{"compound": "trigonal BeAs2O6", "space_group": "#162", "method": "DFT-r2SCAN", "optical dielectric constant calculated with r2SCAN": 3.87}
{"compound": "trigonal Pb2BaS3", "space_group": "#164", "method": "DFT-r2SCAN", "optical dielectric constant calculated with r2SCAN": 8.26}